First-principles data

Within PBEsol ΔSCF on HSE06+D3(BJ) geometries, a Hf atom (bonded to 4 O at 1.94 to 2.01 Å and 1 Se at 3.15 Å; 4.6 Å from the defect's centre; 1.4 Å into the amorphous HfO2 from the interface) at an O vacancy with added H (charge +3; 0.9 Å into the amorphous HfO2 from the interface) in a stack of amorphous HfO2/monolayer WSe2 stack (remark: atoms' shifts narrowly missed their lab check; one small model of the interface; includes a wider rearrangement of the stack; an unsure alignment; atoms move off their sites; the passivant doesn't stay bonded at the defect; the frozen core made Hf's shifts 21% too large in test molecules) is found to have a core-level Hf 4f binding-energy shift (relative to the mean line inside the amorphous HfO2 without the defect) of 0.31 eV, an initial-state part of the Hf 4f shift (relative to the mean line inside the amorphous HfO2 without the defect) of 0.53 eV and a final-state (screening) part of the Hf 4f shift (relative to the mean line inside the amorphous HfO2 without the defect) of -0.22 eV.